First-principles data

crystal, case, theory, remark, ¹⁷O C_Q [MHz]
amorphous InGaZnO4 of low density (5.53 g/cm³), "O atom (bonded to 1 In, 1 Ga and 1 Zn; 3.95 Å from the defect) at an O vacancy holding one H (charge -1; as H on metal; the missing O was bonded to 3 In and 1 Ga; nearest metals Zn at 1.4 Å, In at 1.8 Å, In at 2.3 Å, Ga at 3.0 Å and Ga at 3.5 Å)", LAK on r2SCAN geometries, "such values missed their lab check; a learned potential made the glass; metals trap two of the electrons, and in HSE06 such forms are almost never as stable as charge +1; includes a lasting rearrangement of the glass", 4.46